Calculated properties

| Formula | Symmetry | System | Method | Remark | Formation energy [eV] |
|---|---|---|---|---|---|
| Ba2Pt3AgSn4 | P-4m2, tetragonal | neutral missing Sn atom (v_Sn) (site 3 of 3), 30-atom cell, from the pure elements | HSE06 | doubtful: it includes the strain energy of another functional's geometry | 1.42 |
| Sr3GaO | Pm-3m, cubic | neutral N interstitial (N_i), 40-atom cell, from the pure elements | PBEsol+D3(BJ) | doubtful: it includes the strain energy of another functional's geometry | -0.75 |
| Na2Al2SSe3 | C2, monoclinic | neutral missing Se atom (v_Se) (site 2 of 2), 48-atom cell, from the pure elements | r2SCAN | - | 3.27 |
| Ti4AgAl5 | P4/mmm, tetragonal | neutral missing Ti atom (v_Ti) (site 2 of 2), 40-atom cell, from the pure elements | r2SCAN | - | 1.90 |
| BaInVF6 | P3m1, trigonal | neutral vanadium interstitial, 27-atom cell, from the pure elements | r2SCAN | - | 0.47 |
| TiCo2NiSi5 | P3m1, trigonal | neutral missing Ni atom (v_Ni), 36-atom cell, from the pure elements | LDA | doubtful: it includes the strain energy of another functional's geometry | 2.91 |
| BaSrTl2I6 | R3 | neutral Ba-on-Tl antisite (site 2 of 2), 30-atom cell, from the pure elements | PBEsol | - | -1.22 |
| Ta3W2N5 | P-6m2 | neutral N vacancy (site 3 of 3), 40-atom cell, from the pure elements | PBEsol | - | 3.91 |
| Mg2Hg4Se3Te3 | P1 | neutral Hg vacancy (site 3 of 4), 36-atom cell, from the pure elements | r²SCAN+rVV10 | doubtful | 1.75 |
| CrAg7 | Fm-3m, cubic | neutral Ag on the Cr site (Ag_Cr), 32-atom cell, Cr-rich | HSE06 | doubtful: it includes the strain energy of another functional's geometry | -0.35 |
| Pb8Se3Te5 | P2/m, monoclinic | neutral Se interstitial (Se_i), 32-atom cell, from the pure elements | PET-OMAD-S (machine-learned potential) | - | 1.37 |
| GaAl3As2P2 | Pm, monoclinic | neutral P on the Al site (P_Al) (site 3 of 3), 32-atom cell, from the pure elements | WC | doubtful: it includes the strain energy of another functional's geometry | 2.90 |
| zinc diarsenide (ZnAs2) | I4122, tetragonal | neutral H interstitial (H_i), 24-atom cell, Zn-rich | LDA | doubtful | 0.86 |
| In4Ga3N7 | R3m, rhombohedral | neutral In on the Ga site (In_Ga) (site 1 of 3), 42-atom cell, from the pure elements | PBEsol | - | 0.85 |
| Zr3N2 | R-3c, rhombohedral | neutral B interstitial (B_i), 30-atom cell, N-rich | PBEsol | - | -0.52 |
| Ga6AlN7 | Cm | neutral N interstitial, 28-atom cell, from the pure elements | SevenNet-l3i5 (machine-learned potential) | - | 3.49 |
| In4Ga3AlSb8 | Cm, monoclinic | neutral In on the Ga site (In_Ga) (site 3 of 3), 32-atom cell, from the pure elements | rMS-RPBEl | doubtful: it includes the strain energy of another functional's geometry | 0.08 |
| bismuth selenobromide (BiSeBr) | - | neutral missing Br atom (v_Br) in a sheet, 36-atom cell, from the pure elements | MACE-MPA-0 (machine-learned potential) | - | 1.85 |
| CaPtPdAl2 | P4/nmm | neutral Ca interstitial, 30-atom cell, from the pure elements | r²SCAN+SOC | doubtful: it includes the strain energy of another functional's geometry | 2.80 |
| FeMnAl2 | P4/mmm | neutral Fe-on-Mn antisite, 32-atom cell, from the pure elements | PBEsol | doubtful: the cells may be in different spin or electronic states, so their differences needn't come from the stated change | -0.13 |
| Sr5Ga2Sn | Fmmm | neutral Sr vacancy (8-fold site), 32-atom cell, from the pure elements | r2SCAN | - | 1.53 |
| ScAgGa | P-6m2, hexagonal | neutral missing Sc atom (v_Sc), 36-atom cell, from the pure elements | PET-OMAD-S (machine-learned potential) | - | 2.48 |
| MgLaSn6 | P4/mmm, tetragonal | neutral Mg on the La site (Mg_La), 32-atom cell, from the pure elements | PBEsol | - | 2.63 |
| half-Heusler ZrIrAs | - | neutral As on the Zr site (As_Zr), 48-atom cell, from the pure elements | r2SCAN | - | 2.90 |